Simulation summary

When the reaction SiH3Cl* → SiH2Cl* + H* on Si-terminated IrSi(011) (axes b < a < c) is calculated with RPBE//rev-vdW-DF2 (remark: not checked against measurements), the reaction energy (each species adsorbed separately) is -1.40 eV.

We ran CCSD(T)//ωB97X-D3(BJ) on the gas-phase dissociative electron attachment e⁻ + Si(OH)3(OMe) → Si(OH)2(OMe)⁻ + OH (remark: not checked against measurements) and found that its thermochemical threshold energy at 0 K is 4.53 eV.

When a freestanding (010)-oriented monoclinic HfO<sub>2</sub> (P21/c) thin film with a thickness of 7 cation layers (unpassivated) is calculated with HSE06 on r²SCAN+rVV10 geometries (remark: this method missed its lab check; the k-mesh can miss a band edge), the ionisation energy (from the bulk band edge, mean of both faces) is 9.02 eV.

When a surface Cu atom (bonded to 9 Cu, and to O of the adsorbate; 0.1 Å above the adsorbate-free surface's top heavy atom) beside the adsorbed product of the step MoO2Cl* → MoO2* + Cl* (earlier: MoO2Cl2 dissociates at its bond to Cl) on Cu(111) (clean surface) (surface coverage 1.14 nm⁻²) is calculated with RPBE ΔSCF on r²SCAN+rVV10 geometries (remark: its lab check passed, but had no case like this; the product may have lower forms), the core-level Cu 2p3/2 binding energy (from the Fermi level, calibrated to one measured line) is 932.48 eV and the core-level Cu 2p3/2 binding-energy shift (relative to the substrate's own line) is -0.33 eV.

When the reaction SiBr2CH3* → CH3* + SiBr2* on Si-terminated C49-TiSi2(021) (axes a < c < b) is calculated with r²SCAN+rVV10//rev-vdW-DF2 (remark: not checked against measurements), the reaction energy (each species adsorbed separately) is -0.36 eV.

We ran RPBE//rev-vdW-DF2 on Ti(cyclo[CCHCHCHCHCH]) adsorbed on Si-terminated TiSi(210) (axes b < c < a) (remark: the same calculation in rev-vdW-DF2 missed its lab check) and found that its formation energy (against Ti(s), CH4(g) and H2(g)) is 7.21 eV.

When an isolated slab with 8 metal-atom layers built from bulk P42/nmc Hf<sub>0.5</sub>Zr<sub>0.5</sub>O<sub>2</sub> in the (100) orientation (bare slab biaxially strained by +1.5%, Hf and Zr on alternating cation planes, indices based on a 3.6 × 3.6 × 5.2 Å unit cell) is calculated with r²SCAN+rVV10 (remark: not checked against measurements; the film left that phase as it relaxed, and what it became depends on the search), the excess energy per surface area (mean of both faces, relative to the equally strained crystal) is 1.599 J/m², the energy relative to the bulk monoclinic (P21/c) phase without strain is 584.3 meV per cation and the magnitude of the difference between its faces' vacuum levels is 0.00 eV.

When the gas-phase abstraction Ir(EtCp)(chd) + H → Ir(cyclo[C(CHCH3)CHCHCHCH])(chd) + H2 (chd: 1,3-cyclohexadiene) is calculated with ωB97X-D3(BJ), the reaction entropy at 298 K and 1 bar is 29.3 J/(mol K) and the zero-point contribution to the reaction enthalpy is -11.7 kJ/mol.